Computed values

monoclinic Pu₂TiF₈ (C2/m)
functional: hybrid DFT (HSE06)
calculated E_gap: 0.46 eV

AgPtAsS2 (Cmc21)
functional: DFT (r2SCAN)
effective mass of electrons: 0.33 m0